{"compound": "N3NbTaV", "space_group": "P-6, #174", "method": "PBE", "remark": "doubtful", "density of states within about 0.4 eV of the Fermi level [states/eV per atom]": 0.204}
{"compound": "Al2In4P3Sb3", "space_group": "P3m1, #156", "system": "V_P^{0} (site 2 of 3), supercell size: 36 atoms, reference: pure elements", "method": "vdW-DF-C09", "remark": "doubtful: it includes the strain energy of another functional's geometry", "formation energy [eV]": 2.15}
{"compound": "Li3Mg5", "space_group": "Im-3m, #229", "method": "r2SCAN+D3(BJ)", "density of states within about 0.4 eV of the Fermi level [states/eV per atom]": 0.314, "energy of mixing from Li and Mg in the Im-3m structure [meV/atom]": -61.47}
{"compound": "GeO8Sn3", "space_group": "P2, #3", "system": "Sb_Sn (site 2 of 3), 1/6 substitution", "method": "LDA", "substitution energy [eV]": 2.20}
{"compound": "GeO8SiSn2", "space_group": "Immm, #71", "method": "rigid-ion Morse (force field)", "bulk modulus [GPa]": 253}
{"compound": "(100)-oriented InO3Sc surface", "space_group": "C2/m, #12", "system": "11.5 Å thick film", "method": "HSE06", "ionization potential [eV]": 7.20}
{"compound": "Ge4Se3Te", "space_group": "R3m, #160", "method": "optB88-vdW", "elastic constant C44 [GPa]": 27.27, "highest zone-centre vibration of the computed cell [cm⁻¹]": 154.9, "energy of mixing from GeTe and GeSe in the R3m structure [meV/atom]": 17.60, "Poisson's ratio (Hill average)": 0.253, "longitudinal speed of sound in a polycrystal [km/s]": 3.568, "transverse speed of sound in a polycrystal [km/s]": 2.052}
{"compound": "(110)-oriented O4SiSn surface", "space_group": "C2221, #20", "system": "10.2 Å thick film", "method": "PBE+D3", "remark": "doubtful: it includes the strain energy of another functional's geometry", "surface energy [J/m2]": 0.66}
{"compound": "Cd2HfZrO6", "space_group": "R3", "system": "neutral Zr-on-Cd antisite (site 2 of 2), 30-atom cell, from the pure elements", "method": "RPBE", "remark": "doubtful: it includes the strain energy of another functional's geometry", "formation energy [eV]": -3.10}
{"compound": "AlPSe4", "space_group": "C2, #5", "method": "r2SCAN+D3(BJ)", "lattice constant a [Å]": 11.14, "lattice constant b [Å]": 5.951, "lattice constant c [Å]": 5.971}
{"compound": "Mg2O3Zn", "space_group": "P-3m1, #164", "system": "V_Mg^{0} (site 1 of 3), 48-atom simulation cell", "method": "r2SCAN", "mean outward shift of the defect site's first shell of neighbours [Å]": 0.113, "largest shift of a host atom [Å]": 0.113}
{"compound": "InLi4Na2Sb", "space_group": "R-3m, #166", "system": "V_In^{0}, supercell size: 32 atoms, reference: pure elements", "method": "PBE+D3", "remark": "doubtful: it includes the strain energy of another functional's geometry", "formation energy [eV]": 1.44}
{"compound": "N5Ti2Zr3", "space_group": "R-3m, #166", "system": "V_N^{0} (site 1 of 3), 40-atom simulation cell", "method": "PBE", "density of states within about 0.4 eV of the Fermi level [states/eV per atom]": 0.390}
{"compound": "Ti2SnO6", "space_group": "C222", "method": "WC", "remark": "doubtful: the cell and its end members may not have kept one structure", "energy of mixing from TiO2 and SnO2 in the P6222 structure [meV/atom]": -12.01}
{"compound": "PtSe4Sn", "system": "two-dimensional crystal", "method": "PBE", "calculated band gap [eV]": 0.84}
{"compound": "HfS2Se2Zr", "space_group": "Cm, #8", "method": "GLLB-SC", "calculated smallest direct gap [eV]": 1.216}
{"compound": "(11-20)-oriented B2NP surface", "space_group": "R3m, #160", "system": "10.1 Å thick film", "method": "PET-OMat-S (machine-learned potential)", "surface energy [J/m2]": 0.35}
{"compound": "NbO5V", "space_group": "Cm, #8", "system": "Ta_Nb, 1/4 substitution", "method": "PBE", "remark": "doubtful: it includes the strain energy of another functional's geometry", "substitution energy [eV]": -0.25}
{"compound": "(010)-oriented cotunnite-type plumbous fluoride surface", "system": "3.9 Å thick film", "method": "r2SCAN", "ionization potential [eV]": 7.16}
{"compound": "AlGa2P2Sb", "space_group": "P3m1, #156", "method": "PET-OMat-S (machine-learned potential)", "shear modulus (Hill average) [GPa]": 35.96, "Young's modulus (Hill average) [GPa]": 90.44, "elastic constant C11 [GPa]": 113.6, "elastic constant C12 [GPa]": 36.60, "elastic constant C13 [GPa]": 32.53, "elastic constant C33 [GPa]": 129.6}
{"compound": "SnGeSi", "space_group": "C2/m", "system": "(001) surface, 10.6 Å film, hydrogen-capped", "method": "HSE06", "calculated smallest direct gap [eV]": 1.605}
{"compound": "Al2PAs", "space_group": "R3m", "system": "Cd substituting for Al (next to 3 As and 1 P), 1 in 14", "method": "LDA", "remark": "doubtful: it includes the strain energy of another functional's geometry", "substitution energy [eV]": 1.92}
{"compound": "BiK2O6Sb", "space_group": "R3, #146", "method": "PBE", "shear modulus (Hill average) [GPa]": 26.67, "Young's modulus (Hill average) [GPa]": 69.19, "highest zone-centre vibration of the computed cell [cm⁻¹]": 593.7, "energy of mixing from KSbO3 and KBiO3 in the R-3 structure [meV/atom]": 2.031, "Poisson's ratio (Hill average)": 0.297, "longitudinal speed of sound in a polycrystal [km/s]": 4.334}
{"compound": "anti-Th3P4-type La4Sb3", "system": "Pb_Sb, 1/12 substitution", "method": "PBEsol", "substitution energy [eV]": 1.21}
{"compound": "Zn4S3O", "space_group": "P-43m", "method": "PBE", "highest zone-centre vibration of the computed cell [cm⁻¹]": 374.5, "energy of mixing from ZnO and ZnS in the F-43m structure [meV/atom]": 67.71}
{"compound": "AlIn3N2P2", "space_group": "Cmm2, #35", "system": "Hg_In (site 2 of 2), 8.33% Hg substitution", "method": "PBE", "density of states within about 0.4 eV of the Fermi level [states/eV per atom]": 0.140}
{"compound": "MgO2Pb", "space_group": "P4mm, #99", "system": "two-dimensional crystal, 2L", "method": "HSE06@PBE", "calculated smallest direct gap [eV]": 3.385}
{"compound": "3R-tungsten(IV) sulfide", "system": "vanadium-on-tungsten substitution, 25% V substitution", "method": "PBE+D3(BJ)", "lattice constant a [Å]": 3.158, "lattice constant c [Å]": 17.66, "mean distance from the doped site to its 6 nearest neighbours [Å]": 2.354, "change in volume per atom [%]": -2.405}
{"compound": "(110)-oriented AgAlRhRu surface", "space_group": "F-43m, #216", "system": "4.4 Å thick film", "method": "PBE", "surface energy [J/m2]": 1.45}
{"compound": "Cd2MgTe3", "space_group": "I-4m2, #119", "method": "HSE06@PBE", "calculated band gap [eV]": 1.87}
{"compound": "InPbPd6", "space_group": "P4/mmm, #123", "method": "PBEsol", "remark": "doubtful: it includes the strain energy of another functional's geometry", "energy of mixing from Pd3In and Pd3Pb in the Pm-3m structure [meV/atom]": 3.729}
{"compound": "scheelite-type sodium rhenate(VII)", "method": "HSE06@PBE", "calculated widest gap near the Fermi level [eV]": 5.183, "calculated gap between filled and empty levels [eV]": 5.183}